{"formula": "Fr₂MgF₄", "sg": "I4/mmm, #139", "xc": "HISS", "calculated minimum direct band gap [eV]": 8.358}
{"formula": "SrTeO4", "case": "(100) film, about 8 Å thick, with Se for the outermost O", "xc": "HSE06", "calculated minimum direct band gap [eV]": 1.876}
{"formula": "In₂AlNP₂", "sg": "Imm2, #44", "case": "(100) slab, 9.4 Å film", "xc": "LAK", "calculated minimum direct band gap [eV]": 1.267}
{"formula": "AsTe₂", "sg": "C2/m, #12", "xc": "HSE06", "calculated minimum direct band gap [eV]": 0.987}
{"formula": "ordered Rb₀.₈K₀.₂F", "sg": "I4/mmm, #139", "case": "(100) slab, 7.9 Å film", "xc": "HSE06", "calculated minimum direct band gap [eV]": 6.095}
{"formula": "HfTiS4", "sg": "C2/m", "case": "sheet, 3 layers", "xc": "HISS", "calculated minimum direct band gap [eV]": 1.574}
{"formula": "PbCd₂SeTe₂", "sg": "Cm, #8", "case": "(010) slab, 6.8 Å film", "xc": "HSE12s", "calculated minimum direct band gap [eV]": 1.996}
{"formula": "CdSnZn₂Te₄", "sg": "I4̄, #82", "case": "(100) slab, 9.8 Å film", "xc": "HSE06", "calculated minimum direct band gap [eV]": 1.387}